Task: estimate the PBEsol on HSE06 geometries result for the (C_O + Ge_Zr) complex in baddeleyite (ZrO2) (charge -1, spin 1/2, on the O site with 4 Zr at a mean 2.21 Å, about C1 symmetry, nucleus: Zr with 6 O at 2.07 to 2.29 Å and 1 C at 2.50 Å, 2.5 Å from the atom with the most spin) (remark: this charge is never the stable one).
Answer: e²qQ/h (⁹¹Zr) -26.0 MHz and integrated spin magnetization in the atom's Voronoi volume 0.012 electrons

Q: What does TASK give for a regular Si-Si bond with added N near the interface of Si4O5N2 on Si(001) (1.0 Å into the Si from interface 1) (remark: one site in one model; shallow levels aren't counted)?
A: The stable charge state q for E_F = E_V (Si) is 0.00 e and the equilibrium defect charge for the Fermi level at E_C of Si is -1 e.

Q: What does hybrid DFT (HSE06) give for Au on Si's site next to Ge on Si's site in diamond cubic Si in Fd-3m (charge +1, spin 1, about Cs symmetry, nucleus: Au with 3 Si at 2.43 Å and 1 Ge at 2.57 Å, part of the defect and with the most spin) (remark: transition-metal guests' couplings missed their lab check; the ground state is unsure; the orbital term is left out, and may be large)?
A: The principal component of the ¹⁹⁷Au HFC tensor with the smallest absolute value is -30.3 MHz, the intermediate-magnitude principal value of the ¹⁹⁷Au hyperfine tensor is -31.4 MHz, the principal component of the ¹⁹⁷Au HFC tensor with the largest absolute value is -61.3 MHz and the ¹⁹⁷Au isotropic hyperfine constant, core-polarization contribution is -2.99 MHz.

Task: estimate the ωB97M-V//ωB97X-D3(BJ) result for the gas-phase ligand exchange MoHCp(CO)3 + SiH3N(CH3)2 → Mo(N(CH3)2)Cp(CO)3 + SiH4.
Answer: Eckart transmission coefficient for the highest-energy transition state at 100 °C 1, Eckart transmission coefficient for the highest-energy transition state at 200 °C 1, Eckart transmission coefficient for the highest-energy transition state at 300 °C 1 and Eckart transmission coefficient for the highest-energy transition state at 400 °C 1

Q: What does HSE06-D3(BJ) on r²SCAN+rVV10 geometries give for an antiparallel bilayer of GaSe-type AlSe on SnS2 midway between AbC AccA and AbC BaaB stacking (sites lettered from the bottom, anions in capitals, strained to a common lattice) (remark: not checked against measurements; sensitive to the layer spacing, which this method didn't relax)?
A: The energy relative to AbC AccA stacking is 23.41 meV per unit cell.

Task: estimate the rev-vdW-DF2 with spin-orbit coupling result for an AP-stacked CdI2-type ZnBr2-on-SnS2 bilayer in the AbC BaC registry (sites lettered from the bottom, anions in capitals, strained to a common lattice) (remark: not checked against measurements).
Answer: calculated band gap 1.48 eV

Q: What does r²SCAN+rVV10 give for the reaction SiH3CH3(g) → SiH2CH3* + H* (dissociative adsorption; SiH2CH3 goes to the Ge atom and H to the Si atom) at the two atoms of one dimer (bare Si and bare Ge) on clean Si0.5Ge0.5(001)-(2×1) surface of a layer commensurate with the silicon lattice (−2.0% in-plane strain) (2.36 nm² cell) (remark: not checked against measurements; one random arrangement of the alloy)?
A: The reactant adsorption energy (negative if bound) is -0.67 eV and the reaction energy relative to the separated reactants is -1.94 eV.

Q: What does transition-state theory on rev-vdW-DF2 on r²SCAN+rVV10 geometries give for one HF molecule in GeSe2 in the amorphous state (remark: not checked against measurements; a learned potential made the glass; may hold only below about 10^4 Pa; uncertain by an order of magnitude or more; a real film may be far more permeable; in some cells a lower path may be missing, or what the saddle joins is unconfirmed, or the top is approximate, as no saddle converged)?
A: The median log10 gas permeability over 5 cells (mol·m⁻¹·s⁻¹·Pa⁻¹, dilute limit, 25 °C) is -15.9.

Q: What does LAK on r²SCAN geometries give for Mn-doped In2O3 (Ia-3, 9.5×10²⁰ cm⁻³, 3.12% of In sites substituted) (periodic array of neutral dopants, site beside 6 O, at the undoped r2SCAN lattice, site symmetry 2, no spin-orbit coupling) (remark: not checked against measurements; another form is close in energy, and other methods may prefer it)?
A: The band centre of the minority-spin Mn d states in the conduction band above the VBM is 4.74 eV, the bottom of the Mn d level in the conduction band in the minority-spin channel, referenced to the valence band maximum is 4.22 eV, the top of the minority-spin Mn d level in the conduction band above the valence band edge is 5.60 eV, the occupation of the minority-spin Mn d state in the CB is 0.0 % and the Mn projection of the minority-spin Mn d-like band in the CB is 70 %.

Q: What does ωB97M-V/C-PCM//B3LYP-D4 give for Si–Si cleavage through H3PO4-assisted water attack on SiH2F-SiH3 (a molecular model of silicon) in aqueous solution (3 further explicit waters, etchant at 1 mol/L, associative path) (remark: this method missed its lab check; the vibrations don't confirm a saddle)?
A: The ΔG_TS2 (Si-Si breaking, T = 25 °C, relative to the free reactants) is 111.9 kJ mol⁻¹.

Q: What does PBE0-D3(BJ)//ωB97X-D3(BJ) give for the gas-phase dissociative electron attachment e⁻ + As(NH2)(NHtBu)2 → As(NH2)(NHtBu) + NHtBu⁻ (remark: not checked against measurements)?
A: The E_th (thermochemical, 0 K) is 2.04 eV.

Task: estimate the RPBE on rescaled r²SCAN geometries result for a freestanding 1.49-nm-thick (11-20)-oriented thin film of Al3 Ir1 in P63/mmc, No. 194 (7 atomic layers) (remark: this method missed its lab check on elements' work functions).
Answer: work function Φ 4.41 eV

Q: What does HISS give for an As vacancy near the pseudomorphic In0.5Al0.5As/In0.5Ga0.5As(001) interface (5.1 Å into the In0.5Al0.5As from interface 1, at a site bonded to 2 Al + 2 In) (remark: one site in one model; one charge is only metastable; the defect moves or rebonds away from this site; includes a wider rearrangement of the stack; not converged with the cell's size; the same calculation in HSE06 missed its lab check)?
A: The ε(-2/-3) − E_VBM, In0.5Ga0.5As is 1.28 eV.

Q: What does optB88-vdW//rev-vdW-DF2 give for CH3CH2OH adsorbed on Ru(0001) precovered with 1,5-cyclooctadiene at 1.3 molecules per nm² (1.59 nm² cell, cod: 1,5-cyclooctadiene) (remark: the same calculation in rev-vdW-DF2 missed its lab check on clean surfaces)?
A: The binding energy to the surface (negative if bound) is -0.77 eV.

Task: estimate the r²SCAN ΔSCF on r²SCAN+rVV10 geometries result for a surface O atom (bonded to Ti, and to Ti of the adsorbate; 0.1 Å above the adsorbate-free surface's top heavy atom; one of 2 alike) beside the adsorbed product of the step O-H* + O-Ti(C5H5)(NMe2)2* → (O)2Ti(C5H5)(NMe2)* + HNMe2 (earlier: TiCp(NMe2)3 binds at O-H and loses NMe2 as HNMe2) on hydroxylated (001) surface of anatase TiO2 with 4.7 terminal OH groups per nm² (coverage 0.78 per nm²) (remark: its lab check passed, but had no case like this; the real surface's full reconstruction is left out; the product may have lower forms).
Answer: O 1s BE (vs. E_vac of the adsorbate-free surface, one-point calibration to experiment) 535.49 eV, O 1s core-level shift with respect to the substrate line -0.16 eV, initial-state term of ΔE_B(O 1s) relative to the substrate line -0.37 eV and final-state (screening) contribution to the O 1s binding energy shift from the substrate line 0.21 eV

Q: What does HSE06 on r²SCAN geometries give for an In atom (bonded to 6 O; 3.07 Å from the defect) at an O vacancy holding one H (charge -1; as H on metal; the missing O was bonded to 2 In and 2 Zn; nearest metals Zn at 1.9 Å, In at 1.9 Å, Zn at 2.4 Å, In at 2.6 Å and Zn at 3.0 Å) in amorphous indium zinc oxide with an atomic In:Zn ratio of 1:2 (remark: such values missed their lab check, which had only other elements; a learned potential made the glass; it may ionize in a larger cell; metals trap two of the electrons, and in HSE06 such forms are almost never as stable as charge +1)?
A: The C_Q(¹¹⁵In) is 144 MHz.

Task: estimate the HSE06-D3(BJ)//r²SCAN+rVV10 result for the etch step (*N)2(*NH)SiF + HF(g) + NH3(g) → (*N)(*NH)SiF2 + *NH + NH3(g) (HF breaking the Si-N back bond (to *N), with NH3 as the proton's relay) on beta-Si3N4 (0001) surface bearing 6.0 NH2 and 6.0 NH per nm² (1.50 nm² cell) (remark: not checked against measurements; a better way to the gas may need less).
Answer: reaction energy of the product desorption step 0.22 eV

Task: estimate the DD-PBE0 on HSE06 geometries result for S on P's site next to a vacancy of Ga in zinc-blende GaP in F-43m (charge 0, spin 1, about C3v symmetry, nucleus: Ga with 4 P at 2.36 Å, 4.59 Å from the atom with the most spin, mean of 6 alike) (remark: the isotropic part lacks core polarization).
Answer: A_iso(⁶⁹Ga) -4.36 MHz and Ga-69 dipolar hyperfine constant A_dip (A∥ = A_iso + 2A_dip) -0.12 MHz

Q: What does DFT (r2SCAN) give for an O atom (neighbours In at 2.14 Å (which has 5 O), In at 2.17 Å (6 O), In at 2.19 Å (5 O), In at 2.25 Å (5 O); 2.91 Å from the defect) at an O vacancy (charge +2; the missing O was bonded to 2 In and 2 Zn; nearest metals Zn at 2.0 Å, In at 2.2 Å, Zn at 2.3 Å, In at 2.4 Å and In at 3.6 Å) in amorphous indium zinc oxide with an atomic In:Zn ratio of 2:1 (remark: such values missed their lab check; a learned potential made the glass; includes a lasting rearrangement of the glass; the sign means little, as η is near 1)?
A: The ¹⁷O quadrupolar coupling constant C_Q is 2.68 MHz and the η_Q is 0.93.

Q: What does r²SCAN+rVV10 give for vacancy-compensated In-doped Pca2₁ ZrO2, In on 6.25% of cation sites and vacancies on 1.56% of O sites ((111) film at 0% biaxial strain, one quasi-random Zr30In2O63 cell, uniform polarization reversal with oxygen crossing the cation planes, through Pbcm) (remark: not checked against measurements)?
A: The polarization switching barrier is 149.0 meV per formula unit, the energy of the polarization-reversed state with respect to the starting state, for a fixed dopant arrangement is 11.1 meV per formula unit, the P_s = ΔP/2 along the c axis is 67.2 μC/cm² and the OOP spontaneous polarization is 39.2 μC/cm².

Task: estimate the hybrid DFT (HSE06) result for a regular As-As bond near the interface of Al2O3 on As-terminated In0.5Ga0.5As(001) (1.2 Å into the In0.5Ga0.5As from interface 2, the lower As-terminated (001) face of In0.5Ga0.5As against Al2O3, total charge 0, reaction: among the atoms of As-As + HF, a step that breaks As-H, As-As and Al-F and forms As-As, As-H, Al-O, Al-F, O-Al and Al-F) (remark: one path at one site in one model; a more direct path may be much lower; not checked against measurements).
Answer: energy barrier from the initial state to the transition state 1.12 eV and reverse barrier 2.09 eV

Task: estimate the DFT (r2SCAN) result for the recoil ejection of O from the surface of Ir(111), with a quarter layer of O in fcc hollows (2×2) (kick along the outward normal to the O atom, which has 3 O-Ir bonds to the surface and is outermost, 1.02 nm² cell at 0 K) (remark: this method missed its lab check on differences between elements' cohesive energies).
Answer: unrelaxed removal energy of neutral O (all atoms fixed) 4.79 eV

Q: What does DFT (r2SCAN) give for an O atom (neighbours Ga at 1.84 Å (which has 4 O), Zn at 1.93 Å (4 O), Zn at 2.04 Å (4 O); 2.97 Å from the defect) at an O vacancy holding one H (charge -1; as H on metal; the missing O was bonded to 1 Ga and 3 Zn; nearest metals Zn at 1.6 Å, Zn at 1.8 Å, Ga at 1.9 Å, Zn at 2.0 Å and In at 3.4 Å) in InGaZnO4 in the amorphous state (remark: such values missed their lab check; a learned potential made the glass; metals trap two of the electrons, and in HSE06 such forms are almost never as stable as charge +1; the sign means little, as η is near 1)?
A: The ¹⁷O quadrupolar coupling constant C_Q is -3.73 MHz and the η_Q is 0.94.

Task: estimate the r²SCAN on r²SCAN+rVV10 geometries result for a C atom (bonded to H and 2 C, and to Al of the surface; one of 2 alike) of adsorbed RuCp2 (with a ligand detached from its metal) on bare AlN(10-10) surface (coverage 1.08 per nm²) (remark: partly dissociated, with a bond stretched by over 18%).
Answer: Q_Bader of C (ground state) -0.32 e, atoms-in-molecules (AIM) charge on C with the core vacancy present and its charge counted -1.37 e and increase in the adsorbate's Bader electron population with the core hole (an overestimate of the charge transfer) 0.20

Q: What does LAK on r²SCAN geometries give for an O atom (neighbours Ga at 1.81 Å (which has 4 O), Zn at 1.89 Å (4 O), Zn at 1.95 Å (4 O); 2.65 Å from the defect) at interstitial H (charge -1; as H on metal; nearest metals Zn at 1.6 Å, Zn at 1.7 Å, Ga at 2.8 Å, Ga at 3.3 Å and Zn at 3.4 Å) in amorphous gallium zinc oxide with an atomic Ga:Zn ratio of 1:1 (remark: such values missed their lab check; a learned potential made the glass; usually not the lowest form at this charge; includes a lasting rearrangement of the glass)?
A: The ¹⁷O quadrupolar coupling constant C_Q is 4.43 MHz and the η_Q is 0.37.

Task: estimate the rev-vdW-DF2 result for Mg_4 on unpassivated Ge(100) p(2×2) (buckled-dimer reconstruction) (unreacted with the surface) (remark: the same calculation in r2SCAN+rVV10 missed its lab check; an atom lies within the surface; may include a change of the surface itself; the flat form isn't level).
Answer: E_upright/heaped − E_flat 0.71 eV

Task: estimate the DD-r²SCAN result for W_i in monoclinic HfO2 (net spin 1 μB at charge +1 and 0 μB at charge 0) (remark: the spin is unsure; the host also self-traps holes; such values missed their lab check).
Answer: E_em^vert (h⁺ capture, initial q = 0) 4.13 eV and vertical absorption energy for exciting a valence band electron to the defect at charge +1 5.88 eV

Q: What does r²SCAN+rVV10 give for Ca-Zr co-doped h-BN-like AlN (8.33% Ca, 8.33% Zr of cation sites), constrained to be planar (clamped to the wurtzite phase's (0001) plane at -2% biaxial strain, one quasi-random Al40Ca4Zr4N48 cell) (remark: not checked against measurements)?
A: The unit-cell dimension a is 3.142 Å and the c-axis length is 4.732 Å.

Q: What does RPBE//rev-vdW-DF2 give for the reaction SiH3N(CH3)2* → N(CH3)2* + SiH3* on Si-terminated tetragonal WSi2(112) precovered with 18.5 W per nm² (1.24 nm² cell) (remark: the barrier may be too high, as the path starts above the reactants' lowest state; the layer is metastable; further bonds break past the saddle)?
A: The transition-state energy relative to the gas-phase reactant is -1.69 eV.

Task: estimate the DFT (r2SCAN) result for an O atom (bonded to 2 In, 1 Ga and 1 Zn; 3.09 Å from the defect) at an O vacancy (charge +2; the missing O was bonded to 3 In and 1 Ga; nearest metals In at 2.4 Å, In at 2.5 Å, Ga at 2.6 Å, In at 2.8 Å and Zn at 3.4 Å) in amorphous In-Ga-Zn-O (In:Ga:Zn = 5:1:6) (remark: not checked against measurements; a learned potential made the glass; without the cell's charged background, about 0.2 eV higher per unit of positive charge; with the core hole its sign may differ).
Answer: O 1s XPS binding energy shift (initial-state approximation) referenced to the mean of all O sites in the defect-free film 0.17 eV and initial-state ΔBE(O 1s) vs. the same atom without the defect 0.00 eV

Task: estimate the r²SCAN+rVV10 result for Pb adatom on a free-standing 1T-SnS2 monolayer containing a single top-layer S vacancy (at the transition state for passing through).
Answer: signed height from the midplane of the layer, positive above -3.40 Å, q_Bader(Pb) 1.02 e, Hirshfeld atomic spin moment, Pb 0.00 μ_B, total magnetization 0.0 μ_B, d_min(Pb–S) 2.51 Å and ΔE_def(sheet) 4.29 eV

Task: estimate the r²SCAN on HSE06 geometries result for Ni on Hf's site in HfSiO4 in I41/amd (charge -2, spin 1, about C2v symmetry, nucleus: Si with 4 O at 1.61 to 1.64 Å, 3.71 Å from the atom with the most spin, mean of 2 alike).
Answer: integrated spin magnetization in the atom's Voronoi volume 0.001 electrons